{"formula": "NiPtSb2", "sg": "P-3m1", "xc": "PBEsol+DMFT", "largest lasting moment of a d shell in the paramagnet [μB]": 0.070, "largest instantaneous moment of a d shell [μB]": 0.964, "mass enhancement of the quasiparticles": 1.145}